First-principles data

We ran r2SCAN+rVV10//rev-vdW-DF2 on Ni(CH3C(O)CHC(CH2)O)(acac) adsorbed on Ni/Si-terminated NiSi(111) (acac: acetylacetonate) (remark: the same calculation in rev-vdW-DF2 missed its lab check; close to its periodic image, so may depend on the cell's size) and found that its formation energy (against Ni(s), CH4(g), H2O(g) and H2(g)) is 8.26 eV. We ran rev-vdW-DF2 on the reaction cyclo[CH(SiCl3)CHCHCHCH]* → cyclo[CH(SiCl2)CHCHCHCH]* + Cl* on Si-terminated C49-TiSi2(021) (axes a < c < b) (remark: DFT didn't follow the whole path) and found that its Si-Cl distance in the transition state (breaking bond) is 2.16 Å, its magnitude of the transition state's imaginary frequency (rigid slab) is 94 cm-1, its net Bader charge on the adsorbate in the transition state is -2.51 e and its zero-point correction to the forward barrier is -0.03 eV. We ran PBEsol on perovskite SrTiO3 ((110) film at +1% biaxial strain, space group Cc, pseudocubic axes a ≤ b, single domain at 0 K and fixed strain) (remark: the same calculation in r2SCAN+rVV10 missed its lab check; seems to include a switch that may be irreversible; the cell is polar, so this may be a frozen ferroelectric's response; r2SCAN+rVV10 missed a lab check of how strain shifts anatase's soft mode; omits the quantum motion that keeps real SrTiO3 non-polar) and found that its polarization induced by 1 MV/cm (normal to the film, in the softer sense) is 39.94 μC/cm² and its energy density stored at 1 MV/cm (normal to the film, in the softer sense) is 5.21 J/cm³. When the reaction O-H* + MoCl5 → O-MoCl4* + HCl at a full inhibitor layer of acetylacetone (enol) (bound by Hacac + OH* → C5H7O2* + H2O; 3.0 per nm²), less one molecule per cell, on hydroxylated m-ZrO2(-111) with 4.5 bridging OH/nm² (1.33 nm² surface unit cell, gas-phase pressure of 10 Pa) is calculated with transition-state theory on optB88-vdW//r2SCAN+rVV10 (remark: not checked against measurements; from a constrained structure, not a true saddle; the reference layer relaxed to a lower form; the top may be a constrained point on the way into the layer; with estimated vibrations), the Arrhenius activation energy of the reaction from the adsorbed state (400 °C) is 0.51 eV, the log10 of the rate constant of the reaction from the adsorbed state in s⁻¹ (400 °C) is 7.4, the log10 of the reverse rate constant in s⁻¹ (400 °C) is 4.7 and the log10 of the reaction probability per collision (400 °C) is -3.3. We ran ωB97M-V//ωB97X-D3(BJ) on the gas-phase protolysis MoCl5 + CH3CH(CH3)OH → Mo(CH3CH(CH3)O)Cl4 + HCl (remark: this method missed its lab check on activation energies) and found that its activation enthalpy at 298 K (from separated reactants, doublet path) is -10.3 kJ/mol. When a Ba_Ge center in zinc-blende Ge0.5Si0.5 is calculated with DD-RSH-CAM (remark: not converged with the cell's size), the transition level above valence band (0/-1) is 0.46 eV and the transition level below conduction band (0/-1) is 0.55 eV. When a superlattice of alternating (110) layers of rock-salt MgO and BeO (2 and 1 cation planes in turn, stress-free, space group P21/m, pseudocubic axes a ≤ b, single domain at 0 K and fixed strain) is calculated with PBEsol (remark: not checked against measurements; r2SCAN+rVV10 misses the rise in permittivity seen in real (Be,Mg)O films), the mean static permittivity is 9.41, the static permittivity normal to the layers is 7.83, the static permittivity along a is 8.52, the static permittivity along b is 8.52 and the static permittivity along c is 11.2. When Zr(cyclo[C(CH2)CHCHCHCH]) adsorbed on Si-terminated ZrSi2(021) (axes c < a < b) is calculated with rev-vdW-DF2, the shortest bond from adsorbate Zr to surface Si is 2.67 Å, the shortest bond from adsorbate Zr to surface Zr is 3.12 Å, the shortest bond from adsorbate C to surface Si is 1.95 Å, the longest Zr-C bond length within the adsorbate is 2.56 Å and the longest C-C bond length within the adsorbate is 1.50 Å. When S-site Te in free-standing GaS single layer is calculated with r2SCAN+rVV10, the most stable charge with Fermi level in mid gap is 0.00 e. When the reaction Hf* + 4 F* + 2 pyridine(g) → Hf vacancy + HfF4(py)2(g) (py = pyridine) at a top Hf atom (originally bonded to already come out onto the surface, 6.3 Å from its site, and has 6 F) on fluorinated monoclinic HfO2(-111), with 18.3 F per nm² (in a rebuilt form of the surface, 1.31 nm² cell) is calculated with r2SCAN+rVV10 (remark: not checked against measurements; the surface has many rebuilt forms, and lower ones may exist; the surface is metastable, as it has a lower form), the overall reaction energy per atom removed is 0.57 eV. When the reaction Ru(C2H5)Cp(CO)2* → Ru(C2H5)Cp(CO)* + CO* on Ru(0001) precovered with 7.5 H per nm² (supercell area of 1.59 nm²) is calculated with RPBE//rev-vdW-DF2 (remark: the top lies below the separated reactants or products), the activation barrier from the adsorbed reactant is -0.02 eV, the energy of the transition state relative to the gas-phase reactant is -0.06 eV and the energy of the transition state less that on the clean surface, both relative to the gas is 0.23 eV. When AlN (wurtzite), Y content 33.3% of cation sites ((0001) film, -3% epitaxial strain, one Al32Y16N48 SQS supercell) is calculated with PBEsol (remark: not checked against measurements), the longitudinal sound speed along c at open circuit is 8.16 km/s. When Sn_In-H complex near the a-Al2O3/a-In3GaZn2O8 interface (2.4 Å into the a-In3GaZn2O8 from interface 1) is calculated with HSE06 (remark: one site in one model; not checked against measurements), the binding energy (positive if bound) relative to a free H atom (Fermi level at the VBM of amorphous In3GaZn2O8) is 5.27 eV, the binding energy (positive if bound) relative to a free H atom (Fermi level at mid-gap of amorphous In3GaZn2O8) is 4.14 eV and the binding energy (positive if bound) relative to a free H atom (Fermi level at the CBM of amorphous In3GaZn2O8) is 3.01 eV. When the barium niobium oxide BaNb4O6 [P4/mmm] (structure optimized with r2SCAN) is calculated with r2SCAN + Boltzmann transport with a constant mean free path (remark: not checked against measurements), the transverse orbital magnetoresistance Δρ/ρ (averaged over three axes, with field times mean free path at 100 T nm) is 1.2 %, the transverse orbital magnetoresistance Δρ/ρ (averaged over three axes, with field times mean free path at 1000 T nm) is 28 %, the longitudinal orbital magnetoresistance Δρ/ρ (averaged over three axes, with field times mean free path at 100 T nm) is 0.68 % and the longitudinal orbital magnetoresistance Δρ/ρ (averaged over three axes, with field times mean free path at 1000 T nm) is 8.4 %. We ran HSE06 on r2SCAN geometries on a Zn atom (bonded to 4 O; 3.31 Å from the defect) at interstitial H (charge +1; as a hydroxyl; nearest metals Zn at 2.5 Å, Zn at 2.5 Å, In at 2.7 Å, Ga at 3.0 Å and Ga at 3.0 Å) in amorphous InGaZnO4 quenched at 270 K/ps (remark: such values missed their lab check; a learned potential made the glass) and found that its quadrupole coupling C_Q of ⁶⁷Zn is -17.4 MHz. When the reaction C6H5S* + H2O → PhSH + OH* at a full inhibitor layer of benzenethiol (bound by PhSH + OH* → C6H5S* + H2O; 4.2 per nm²) on amorphous HfO2 with 6.7 OH/nm² (1.19 nm² surface unit cell, gas-phase pressure of 10 Pa) is calculated with transition-state theory on optB88-vdW//r2SCAN+rVV10 (remark: r2SCAN+rVV10 missed its lab check on layers' densities and losses; one patch of a glass that a learned potential made; with estimated vibrations), the Arrhenius activation energy of desorption of the gaseous product (250 °C) is 0.85 eV and the log10 of the rate constant of desorption of the gaseous product in s⁻¹ (250 °C) is 8.7. When the reaction MoO2Cl* + H2 → (MoO2Cl·H2)* (with its H-H bond parted) on amorphous MoO3 with 4.1 OH per nm² (a model of molybdenum's native oxide), carrying the product of O-H* + MoO2Cl2 → O-MoO2Cl* + HCl (1.46 nm² cell, gas at 10 Pa) is calculated with transition-state theory on r2SCAN+rVV10 (remark: not checked against measurements; a structure isn't fully relaxed; one patch of a glass that a learned potential made; the path was followed in a higher electronic state; the precursor's own reaction is doubtful; with estimated vibrations), the log10 of the prefactor of the reaction from the adsorbed state in s⁻¹ (250 °C) is 9.1 and the log10 of the rate constant of the reaction from the adsorbed state in s⁻¹ (250 °C) is -6.6. When bis(ethylcyclopentadienyl)ruthenium adsorbed on a full inhibitor layer of octylphosphonic acid (bound by OctPO3H2 + OH* → PC8H18O3* + H2O; 0.7 per nm²) on methylated amorphous SiO2 (a model of SiOCH), with 2.8 Si-CH3 and 1.4 OH per nm² (1.45 nm² cell) is calculated with transition-state theory on rev-vdW-DF2//r2SCAN+rVV10 (remark: not checked against measurements; one patch of a glass that a learned potential made; the slab may have a lower form; with estimated vibrations), the Arrhenius activation energy of molecular desorption (250 °C) is 0.71 eV, the log10 of the rate constant of molecular desorption in s⁻¹ (150 °C) is 9.8, the log10 of the rate constant of molecular desorption in s⁻¹ (250 °C) is 11.4 and the log10 of the rate constant of molecular desorption in s⁻¹ (350 °C) is 12.5. When cleavage by H3PO4 in water of the Si–N bond of a corner Si(OH)-NH unit in the silicon nitride cage cluster Si4(NH)6 with its remaining corners capped by H (explicit solvation by 3 further H2O, 1 mol dm⁻³ etchant, by an associative mechanism) is calculated with r2SCAN-D4/SMD//B3LYP-D4 (remark: this method missed its lab check; ωB97M-V's Si-N barriers are far below those from measured etch rates), the Gibbs energy barrier at 25 °C (largest rise from the reactants or any minimum reached first) is 16.1 kJ/mol and the log10 of the Eyring rate per bond in s⁻¹ (25 °C, 1 mol/L of etchant) is 10.0. We ran HSE06 on the (Si_Al + Vac_O) complex in α-alumina (charge 0, spin 1/2, about C1 symmetry, nucleus: O with 3 Al at 1.81 to 1.90 Å, 2.2 Å from the atom with the most spin) (remark: this charge is never the stable one) and found that its net p spin on the atom (in its PAW sphere) is 0.030 electrons. We ran RPBE on 5-atom Pt cluster on the Al(111) surface (prior to any reaction with the substrate) (remark: the same calculation in r2SCAN+rVV10 missed its lab check; a larger cell may hold a lower, longer shape; rests on an intact structure that is metastable against reacting with the surface) and found that its energy of the heaped or upright form less the flat-lying form is 1.53 eV. We ran BEEF-vdW on rev-vdW-DF2 geometries on an ordered monolayer of the thiol C8H18S (R-SH → RS* + ½ H2, R = octyl) on clean Rh(111) (remark: not checked against measurements; a small difference, which magnifies errors) and found that its reaction energy per added molecule (on going from 4.02 to 4.60 per nm², negative if favourable) is -1.6 eV and its reaction energy per added molecule (on going from 4.60 to 5.36 per nm², negative if favourable) is -2.1 eV. We ran a collision-limit estimate on PBE0-D3(BJ) on the gas-phase reaction ZrF3 → ZrF2 + F (remark: not checked against measurements; a ground state's spin is unsure) and found that its log10 of an upper bound on the high-pressure rate constant in s⁻¹ (200 °C) is -55.5, its log10 of an upper bound on the high-pressure rate constant in s⁻¹ (300 °C) is -42.8 and its log10 of an upper bound on the high-pressure rate constant in s⁻¹ (400 °C) is -33.9. When Ba5Sn3 [I4/mcm] (r2SCAN structure) is calculated with LAK + Boltzmann transport with a constant mean free path (remark: the same calculation in r2SCAN missed its lab check; its Fermi surface is small, so slight doping could change this greatly; so anisotropic that a polycrystal's value can lie far from the mean), the ordinary weak-field Hall coefficient at 295 K (negative if electron-like) (field along a) is -126 ×10⁻¹⁰ m³/C, the ordinary weak-field Hall coefficient at 295 K (negative if electron-like) (field along c) is 163 ×10⁻¹⁰ m³/C and the ordinary weak-field Hall coefficient at 295 K (negative if electron-like) (averaged over directions) is -29.9 ×10⁻¹⁰ m³/C.